{"compound": "BaAgP", "space_group": "I41md, No. 109", "method": "r2SCAN+rVV10", "Ba 5p PDOS per atom integrated over occupied states": 6.0, "VBM-referenced center of mass of the occupied Ba 5p partial DOS [eV]": -13.30, "Ag 4d PDOS per atom integrated over occupied states": 9.8, "VBM-referenced center of mass of the occupied Ag 4d partial DOS [eV]": -4.87, "P 3p PDOS per atom integrated over occupied states": 4.6, "VBM-referenced center of mass of the occupied P 3p partial DOS [eV]": -1.94}
{"compound": "RbLi2Mg2F7", "space_group": "I4/mmm, No. 139", "method": "DFT (r2SCAN)", "nearest-neighbour Mg–F distance [Å]": 1.97, "nearest-neighbour Li–F distance [Å]": 2.01, "nearest-neighbour Rb–F distance [Å]": 2.83}
{"compound": "Ba19In9N9", "space_group": "C2/m", "method": "hybrid DFT (HSE06)", "calculated E_gap [eV]": 0.00}
{"compound": "K2TaF8", "space_group": "P-1", "method": "DFT (r2SCAN)", "hull distance [meV/atom]": 82, "cohesive energy of the solid [eV per atom]": 4.60, "volumetric mass density [g cm⁻³]": 3.25, "E_form (SOC) [eV per atom]": -3.078}
{"compound": "Ba4Hg3In", "space_group": "I4/mmm, No. 139", "method": "DFT (r2SCAN)", "worst-axis ρ_0λ [×10⁻¹⁶ Ω m²]": 21.9}
{"compound": "K2PbS2", "space_group": "P21/c, No. 14", "method": "r2SCAN+rVV10", "density-of-states mass of conduction electrons [m_0]": 0.88, "300 K effective density of conduction-band states N_C [cm^-3]": 2.1e+19, "energy separation to the next conduction band [eV]": 0.32, "hole eff. mass [m_0]": 2.4, "valence band DOS mass [m_0]": 2.1, "effective valence band density of states (300 K) [cm^-3]": 7.9e+19}
{"compound": "Ca2Ni3AlAs4", "space_group": "P-4m2, No. 115", "method": "DFT (r2SCAN)", "⟨q_Bader⟩(Ca) [e]": 1.41, "⟨q_Bader⟩(Ni) [e]": -0.20, "⟨q_Bader⟩(Al) [e]": 1.92, "⟨q_Bader⟩(As) [e]": -1.03}
{"compound": "BaTiPdAs2", "space_group": "I-4m2, No. 119", "method": "r2SCAN shifted to the HSE06 gap", "static index of refraction (electronic only)": 4.39, "optical permittivity ε_opt": 19.3, "RI at 589 nm": 3.26, "Δn(λ → ∞)": 0.219, "optical birefringence at 589 nm": 0.005, "direct absorption onset at α = 1 μm⁻¹ [eV]": 0.50}
{"compound": "Ba7Pt3", "space_group": "P63mc, No. 186", "method": "DFT (r2SCAN)", "Ba 5p PDOS per atom integrated over occupied states": 6.0, "occupied Ba 5p band center relative to the Fermi level [eV]": -14.27, "Pt 5d PDOS per atom integrated over occupied states": 9.5, "occupied Pt 5d band center relative to the Fermi level [eV]": -2.79}
{"compound": "PbZnIn2O6", "space_group": "R3", "method": "DFT (r2SCAN)", "nearest-neighbour Zn–O distance [Å]": 2.04, "nearest-neighbour In–O distance [Å]": 2.13, "nearest-neighbour Pb–O distance [Å]": 2.13}
{"compound": "Ag12ZnAl3", "space_group": "P4/mmm, No. 123", "method": "DFT (r2SCAN)", "color coordinate L*": 90, "CIELAB a*": -5, "CIELAB b*": 12, "colour coordinate C* (CIELAB)": 13}
{"compound": "AgBiOTe", "space_group": "P4/nmm, No. 129", "method": "hybrid DFT (HSE06)", "calculated E_gap [eV]": 0.59}
{"compound": "Ti5Mn4", "space_group": "P-3m1, No. 164", "method": "DFT (r2SCAN)", "color coordinate L*": 73, "CIELAB a*": 1, "CIELAB b*": -2, "colour coordinate C* (CIELAB)": 2}
{"compound": "K3Ac2PuS6", "space_group": "C2/m, No. 12", "method": "r2SCAN+rVV10 shifted to the HSE06 gap", "static index of refraction (electronic only)": 2.00, "optical permittivity ε_opt": 4.00, "RI at 589 nm": 2.06, "Δn(λ → ∞)": 0.111, "optical birefringence at 589 nm": 0.130, "Abbe number V_d": 24}
{"compound": "C24H22N8O8Zn", "space_group": "P-1", "method": "r2SCAN+rVV10 shifted to the HSE06 gap", "static index of refraction (electronic only)": 1.89, "optical permittivity ε_opt": 3.55, "RI at 589 nm": 1.99, "Δn(λ → ∞)": 0.585, "optical birefringence at 589 nm": 0.763, "Abbe number V_d": 9.1}
{"compound": "VPdPt", "space_group": "Imm2, No. 44", "method": "DFT (r2SCAN)", "N(E_F) including spin-orbit coupling [per eV per atom]": 0.54}